Calculated properties

In4Sn5 (I4/mmm, no. 139) by HSE06 (remark: doubtful) → density of states N(E) averaged over approximately EF ± 0.4 eV 0.410 states/eV per atom
PdNi3Ga3Al (R3, no. 146), neutral gallium on the palladium site, 32 atoms/cell by LDA → density of states N(E) averaged over approximately EF ± 0.4 eV 0.241 states/eV per atom
NbW4CrN6 (P-6m2) by OFR2 (remark: not the ground state) → density of states N(E) averaged over approximately EF ± 0.4 eV 0.517 states/eV per atom, spin polarisation of the electronic states near the Fermi level 27.74 %, maximum local spin moment 2.246 μB
Nb2Pd2Pt (Cmcm, no. 63) by MS-B86bl → density of states N(E) averaged over approximately EF ± 0.4 eV 0.707 states/eV per atom
HfZr11Al12 (Imm2, no. 44) by PBEsol → density of states N(E) averaged over approximately EF ± 0.4 eV 0.811 states/eV per atom
RuCo5Cu2 (P-6m2), Au substituting for Cu, 25% Au by PBEsol → density of states N(E) averaged over approximately EF ± 0.4 eV 1.037 states/eV per atom, spin polarisation of the electronic states near the Fermi level -35.67 %, total magnetization of the cell 15.98 μB, maximum local spin moment 1.681 μB
Y2PtZn3 (Pmm2, no. 25), neutral missing zinc atom (next to 2 Pt and 1 Zn), 24 atoms/cell by PBEsol → density of states N(E) averaged over approximately EF ± 0.4 eV 0.656 states/eV per atom
Ba2Au6SiGe (P4mm, no. 99) by r²SCAN → density of states N(E) averaged over approximately EF ± 0.4 eV 0.399 states/eV per atom, mixing enthalpy with respect to P4/nmm BaAu3Ge and P4/nmm BaAu3Si -1.849 meV atom⁻¹